Task: estimate the PBEsol with a finer k-mesh on r2SCAN+rVV10 geometries result for a shorted capacitor of polar (Pca21) Hf0.5Zr0.5O2 (111) between Ru(0001) electrodes (6 cation planes thick, ordered alloy, hcp Ru strained to fit the film, abrupt single-domain model, polarization counted from cubic fluorite, with 1/4 O removed for each outermost cation at its top interface, at the top electrode) (remark: the same calculation in r2SCAN+rVV10 missed its lab check; includes any change in the interface's bonding).
Answer: change in electron Schottky barrier height on polarization reversal (P away from minus toward the electrode) -0.17 eV

Q: What does PBEsol on r2SCAN+rVV10 geometries give for tetragonal (P4mm) KNbO3(001) sandwiched between short-circuited Pt(001) electrodes (17 cation planes thick, ending in NbO2, fcc Pt strained to fit the film, abrupt single-domain model) (remark: the same calculation in r2SCAN+rVV10 missed its lab check; sensitive to the k-mesh; carriers spilled into the film in r2SCAN+rVV10, so barriers and fields reflect a pinned band edge, not the interface; includes any change in the interface's bonding)?
A: The change in electron Schottky barrier height on polarization reversal (P away from minus toward the electrode) is 0.47 eV.

Q: What does PBEsol with a finer k-mesh on r2SCAN+rVV10 geometries give for (001)-oriented polar orthorhombic Hf0.5Zr0.5O2 (space group Pca2_1) between short-circuited (110)-oriented tungsten electrodes (8 cation planes thick, ordered alloy, bcc W strained to fit the film, abrupt single-domain model, polarization counted from cubic fluorite, with 1/2 N added for each outermost cation at its top interface, at the bottom electrode) (remark: the same calculation in r2SCAN+rVV10 missed its lab check; includes any change in the interface's bonding)?
A: The change in electron Schottky barrier height on polarization reversal (P away from minus toward the electrode) is -0.26 eV.

Task: estimate the PBEsol with a finer k-mesh on r2SCAN+rVV10 geometries result for a polar Pca2_1 HfO2(001) slab between the B faces of two ZrB2(0001) electrodes shorted together (8 cation layers, mismatch taken up by straining the AlB2-type ZrB2, abrupt interfaces, no domain walls, P = 0 taken at cubic fluorite) (remark: the same calculation in r2SCAN+rVV10 missed its lab check; includes any change in the interface's bonding).
Answer: change in electron Schottky barrier height on polarization reversal (P away from minus toward the electrode) -0.67 eV

Task: estimate the PBEsol with a finer k-mesh on r2SCAN+rVV10 geometries result for tetragonal (P4mm) PbTiO3(001) sandwiched between short-circuited Pt(001) electrodes (17 cation planes thick, ending in PbO, fcc Pt strained to fit the film, single domain, with Ba in place of all the outermost cations at its top interface, at the bottom electrode) (remark: the same calculation in r2SCAN+rVV10 missed its lab check; carriers spilled into the film in r2SCAN+rVV10, so barriers and fields reflect a pinned band edge, not the interface; an interface reacted; includes any change in the interface's bonding).
Answer: change in electron Schottky barrier height on polarization reversal (P away from minus toward the electrode) 0.22 eV

Q: What does r2SCAN+rVV10 give for tetragonal (P4mm) KNbO3(001) sandwiched between short-circuited Rh(001) electrodes (17 cation planes thick, ending in KO, fcc Rh strained to fit the film, abrupt single-domain model) (remark: this method missed its lab check; a band edge is near the Fermi level in r2SCAN+rVV10, so carriers may spill into the film; includes any change in the interface's bonding)?
A: The change in electron Schottky barrier height on polarization reversal (P away from minus toward the electrode) is 0.65 eV, the n-type SBH difference between polarization states (away from minus toward the electrode, scaled to large film thickness) is 0.80 eV and the λ_eff is 0.093 Å.

Q: What does LDA on r2SCAN+rVV10 geometries give for (001)-oriented polar orthorhombic Hf0.5Zr0.5O2 (space group Pca2_1) between short-circuited (110)-oriented molybdenum electrodes (sharp-interface monodomain model, 10 cation planes, ordered alloy supercell, Mo (bcc, Im-3m) strained to the film's in-plane cell, cubic fluorite reference for P) (remark: the same calculation in r2SCAN+rVV10 missed its lab check; includes any change in the interface's bonding)?
A: The change in electron Schottky barrier height on polarization reversal (P away from minus toward the electrode) is 0.18 eV.

Q: What does PBEsol with a finer k-mesh on r2SCAN+rVV10 geometries give for a shorted capacitor of wurtzite Al0.67Sc0.33N (0001) between Ru(0001) electrodes (8 cation planes thick, ordered alloy with zigzag chains of the rarer cation, hcp Ru strained to fit the film, abrupt single-domain model) (remark: the same calculation in r2SCAN+rVV10 missed its lab check; includes any change in the interface's bonding)?
A: The change in electron Schottky barrier height on polarization reversal (P away from minus toward the electrode) is -0.27 eV.

Task: estimate the PBEsol with a finer k-mesh on r2SCAN+rVV10 geometries result for a shorted capacitor of wurtzite GaN (0001) between Pd(111) electrodes (8 cation planes thick, fcc Pd strained to fit the film, abrupt single-domain model) (remark: the same calculation in r2SCAN+rVV10 missed its lab check; includes any change in the interface's bonding).
Answer: change in electron Schottky barrier height on polarization reversal (P away from minus toward the electrode) 0.18 eV

Task: estimate the PBEsol on r2SCAN+rVV10 geometries result for the short-circuited Co/wz-GaN/Co heterostructure with all layers (0001)-oriented (8 cation planes thick, hcp Co strained to fit the film, abrupt single-domain model) (remark: the same calculation in r2SCAN+rVV10 missed its lab check; an electrode reconstructed; includes any change in the interface's bonding).
Answer: change in electron Schottky barrier height on polarization reversal (P away from minus toward the electrode) -0.44 eV

Q: What does spin-polarized r2SCAN+rVV10 on geometries relaxed without spin give for a shorted capacitor of wurtzite ZnO (0001) between Rh(111) electrodes (8 cation planes thick, fcc Rh strained to fit the film, abrupt single-domain model) (remark: the same calculation in r2SCAN+rVV10 missed its lab check; carriers spilled into the film in r2SCAN+rVV10, so barriers and fields reflect a pinned band edge, not the interface; includes any change in the interface's bonding)?
A: The change in electron Schottky barrier height on polarization reversal (P away from minus toward the electrode) is -0.70 eV.

Q: What does LDA on r2SCAN+rVV10 geometries give for (001)-oriented polar orthorhombic Hf0.5Zr0.5O2 (space group Pca2_1) between short-circuited (0001)-oriented hafnium electrodes (cation-ordered monodomain film of 8 cation layers, hcp Hf electrodes strained to the film lattice, sharp interfaces, P relative to cubic fluorite) (remark: the same calculation in r2SCAN+rVV10 missed its lab check; the electrode is strained by up to 5.1%; includes any change in the interface's bonding)?
A: The change in electron Schottky barrier height on polarization reversal (P away from minus toward the electrode) is -0.37 eV.